Computed values

Hf<sub>3</sub>CN<sub>2</sub> [P2/m], oxygen dopant on a nitrogen site (O<sub>N</sub>) (site 1 of 3), 12.5% O by LAK → density of states within about 0.4 eV of the Fermi level 0.252 states/eV per atom
ordered WS<sub>1.5</sub>Te<sub>0.5</sub> [Pmn2<sub>1</sub>] by PBE0@PBE → calculated smallest direct gap 2.302 eV
W, (111) surface slab, about 7 Å thick, with Ta for the outermost W by revPBE (remark: doubtful) → density of states within about 0.2 eV of the Fermi level 0.550 states/eV per atom
SnZnN<sub>2</sub> [R3m], neutral vacant zinc site (Vac<sub>Zn</sub>), 28-atom cell by DFT-LDA (remark: doubtful: the moment doesn't fit the electron count, so bands are partly filled on this k-mesh) → net spin moment of the cell 1.212 μB, largest spin moment on one atom 0.208 μB
Mo<sub>2</sub>Ti<sub>2</sub>CN [I-4m2], oxygen dopant on a nitrogen site (O<sub>N</sub>), 1 in 5 by GGA-PBEsol → lattice constant a 4.213 Å, lattice constant c 8.343 Å, mean distance from the doped site to its 6 nearest neighbours 2.111 Å, change in volume per atom -0.307 %
(1 0 0) ZrCo<sub>2</sub>Si<sub>2</sub> surface [I4/mmm], 3.7 Å film by GGA-PBEsol → work function 4.68 eV
SnCuO<sub>2</sub> [P4mm], two-dimensional crystal, 1 layer by DFT-LDA (remark: doubtful) → density of states within about 0.2 eV of the Fermi level 0.260 states/eV per atom
(1 0 0) ZnCd<sub>2</sub>S<sub>3</sub> surface [C2], 6.0 Å film by r²SCAN → mean distance to the nearest neighbour 2.363 Å, distance between the film's outermost nuclei 4.367 Å, shortest distance between two atoms 2.254 Å
HgRu<sub>2</sub>Si [P4/mmm] by GGA-PBE → density of states within about 0.2 eV of the Fermi level 1.066 states/eV per atom, mean Fermi velocity 3.169 10⁵ m/s, shear modulus (Hill average) 82.56 GPa, Young's modulus (Hill average) 216.5 GPa, elastic constant C11 310.5 GPa, elastic constant C12 141.3 GPa
(11-20) w-BN surface [P6<sub>3</sub>mc], 5.1 Å film by GGA-PBEsol → ionization energy 6.62 eV
NiSi [Pmmn] by rVV10 → density of states within about 0.2 eV of the Fermi level 0.273 states/eV per atom, mean Fermi velocity 5.790 10⁵ m/s
(10-10) wurtzite GaP surface [P6<sub>3</sub>mc], 6.7 Å film by GGA-PBE → surface energy 0.62 J/m2; vs experimental value: GaP (F-43m): surface energy 2.6 J/m² (single crystal, (100) face, indentation bend fracture)